Crystal	System	Functional	Remark	Reverse barrier [eV]
near-interface Ge dangling bond with two Si and one Ge back-bonds at SiO$_2$ on strain-relaxed Si$_{0.5}$Ge$_{0.5}$(001)	1.4 Å into the Si0.5Ge0.5 from interface 1, total charge +1, reaction: Ge-H → bare Ge + H in a nearby bond	r2SCAN	one path at one site in one model; the same calculation in HSE06 missed its lab check	0.47